Calculated properties

When an As dopant on a P site (As_P) (next to 2 Pd and 2 Si) in PdSi2P3 (space group Imm2) (substituted fraction x = 1/15) is calculated with WC (remark: doubtful: it includes the strain energy of another functional's geometry), the energy of substitution is 0.4 eV. We ran r²SCAN on a Br dopant on a S site (Br_S) in KLiS (space group P63/mmc) (substituted fraction x = 1/8) and found that its energy of substitution is 1.6 eV. When a Pb dopant on a Nb site (Pb_Nb) (site 2 of 2) in Ta2Nb3VN6 (space group P-6m2) (substituted fraction x = 1/12) is calculated with HSE06, the energy of substitution is 7.8 eV. When an As dopant on a Sb site (As_Sb) in AgSbO3 (space group C2/m) (substituted fraction x = 1/6) is calculated with PET-OMAD-S (machine-learned potential), the energy of substitution is 0.9 eV. When a Mo dopant on a Nb site (Mo_Nb) in TiNbCN (space group I41md) (substituted fraction x = 1/8) is calculated with PBEsol, the energy of substitution is 1.5 eV. We ran N12 on a Si dopant on an Al site (Si_Al) (site 3 of 6) in GaAl3N3P (space group Cm) (substituted fraction x = 1/12) and found that its energy of substitution is 1.8 eV. We ran HSE06 on a Sc dopant on a Pb site (Sc_Pb) in pyrite-type PbO2 (substituted fraction x = 1/8) (remark: doubtful: it includes the strain energy of another functional's geometry) and found that its energy of substitution is -5.0 eV. We ran HSE06 on Ni substituting for Pt (8-fold site) in YPt3As (space group I4mm) (1 in 15) and found that its energy of substitution is 0.5 eV.